Calculated properties

CdAlBiTe in #160; GW (G0W0 from r²SCAN); calculated least direct gap 0.79 eV; quasiparticle weight at valence top 0.74; quasiparticle weight at conduction bottom 0.75
Cs2HfTe3 in #63; hybrid DFT (HSE06); calculated least direct gap 1.59 eV; calculated band gap with spin-orbit coupling 1.51 eV; calculated least direct gap with spin-orbit coupling 1.51 eV